Calculated properties

monoclinic NiYSrH5 (#11) was studied in r²SCAN, where its bulk modulus equals 62 GPa. Within r²SCAN, monoclinic Mn3Mg2O8 (#12) (temperature: 300) is found to have a share of the heat-carrying phonons' scattering that is by four-phonon collisions at 300 K by the Boltzmann equation in r2SCAN of 5.0 % and a free path beyond which half of the heat is carried at 300 K by the Boltzmann equation in r2SCAN of 53.3 nm. Sc3AsSe3 (Pm-3m) (temperature: 300) was studied in HSE, where its lattice thermal conductivity in its best direction at 300 K by the Boltzmann equation in HSE06 equals 6.99 W/(m K), its mean lattice thermal conductivity with one isotope of each element at 300 K by the Boltzmann equation in HSE06 equals 7.13 W/(m K), its share of the heat-carrying phonons' scattering that is by four-phonon collisions at 300 K by the Boltzmann equation in HSE06 equals 13.9 %, its free path beyond which half of the heat is carried at 300 K by the Boltzmann equation in HSE06 equals 13.9 nm, its lattice thermal conductivity along a at 300 K by the Boltzmann equation in HSE06 equals 6.99 W/(m K) and its lattice thermal conductivity along b at 300 K by the Boltzmann equation in HSE06 equals 6.99 W/(m K). Within r2SCAN, with independent particles, tetragonal Pb2Nd2Ca4CO (#123) (gap: HSE06, wavelength: 365, period: 100, width: 30, height: 150) is found to have a film's refractive index n at 365 nm of 2.98 and a film's extinction coefficient k at 365 nm of 2.49. Within r²SCAN, the (100) surface plane of tetragonal PbHfO3 (lead hafnium oxide) (#87) is found to have a surface energy of 0.43 J/m². Within r²SCAN, orthorhombic Zn2Cu9La3 (#71) is found to have a net moment of 0.00 μB per atom. Within r²SCAN, trigonal Sr2Cs2SbAsO6 (#147) is found to have a lattice thermal conductivity along a at 300 K by the Boltzmann equation in r2SCAN of 1.61 W/(m K), a lattice thermal conductivity along b at 300 K by the Boltzmann equation in r2SCAN of 1.61 W/(m K), a lattice thermal conductivity along c at 300 K by the Boltzmann equation in r2SCAN of 0.46 W/(m K), a free path beyond which half of the heat is carried at 300 K by the Boltzmann equation in r2SCAN of 18.9 nm, a mean lattice thermal conductivity with one isotope of each element at 300 K by the Boltzmann equation in r2SCAN of 1.23 W/(m K) and a share of the heat-carrying phonons' scattering that is by four-phonon collisions at 300 K by the Boltzmann equation in r2SCAN of 11.1 %. Within r2SCAN, from the Fermi surface, rhombohedral Sn2PbAs2 (#166) is found to have a mean plasma frequency in r2SCAN of 4.39 eV. Within r²SCAN, YbMg5Pd (Cmcm) is found to have an energy of formation of -0.30 eV per atom. tetragonal YB4 (yttrium tetraboride) (#127) was studied in r²SCAN, where its spin polarisation of the current, negative for the minority spin equals 0.00 %, its lowest plasma frequency of any direction equals 2.92 eV, its highest plasma frequency of any direction equals 4.04 eV, its resistivity times mean free path equals 31.0 10⁻¹⁶ Ω m², its resistivity times mean free path, along the best axis equals 21.3 10⁻¹⁶ Ω m² and its resistivity times mean free path, along the worst axis equals 40.1 10⁻¹⁶ Ω m². triclinic Hf3Lu4O12 (#2) was studied in PBE0, where its static permittivity equals 18.4. Within HSE06+D3, PtGa2Te4 (I4/m) is found to have a net moment of 0.00 μB per atom. Within r2SCAN+U, orthorhombic NiCsO2 (#64) is found to have a density of 4.53 g/cm³. Na2CdSnS4 (Pmn21) was studied in r2SCAN+rVV10, where its static permittivity equals 6.8. Within HSE, ScAlTeO6 (P-31c) is found to have a calculated band gap of 5.29 eV. hexagonal V3B7 (#175) was studied in r²SCAN, where its shear modulus equals 244 GPa and its Young's modulus equals 565 GPa.